Simulation summary

compound	space group	method	valence split off energy [eV]	valence spin splitting [meV]	valence spin splitting coefficient α [eV Å]	conduction spin splitting [meV]	conduction spin splitting coefficient α [eV Å]
cesium magnesium zinc phosphide CsMg2Zn2P3	#47	r²SCAN with spin–orbit coupling	0.060	0.00	0.00	0.00	0.00
ZnSnAsP	#9	r²SCAN with spin–orbit coupling	0.19	15	0.54	0.00	0.37
ZnGa2Se3S	#1	r²SCAN with spin–orbit coupling	0.32	0.00	0.11	0.00	0.13
Au2Se	Pn-3m	r²SCAN with spin–orbit coupling	0.36	0.00	0.00	0.00	0.00